DFT results

Crystal; Case; Functional; Remark; C_Q (e²qQ/h) of ¹⁷O [MHz]
melt-quenched amorphous InGaZnO4 (quench rate 270 K/ps); "O atom (bonded to 3 In and 1 Zn; 2.95 Å from the defect) at an O vacancy (charge +2; the missing O was bonded to 1 In and 3 Zn; nearest metals Zn at 1.9 Å, Zn at 2.1 Å, In at 2.6 Å, Zn at 2.9 Å and Ga at 3.3 Å)"; HSE06 on r2SCAN geometries; "such values missed their lab check; a learned potential made the glass; includes a lasting rearrangement of the glass"; -2.14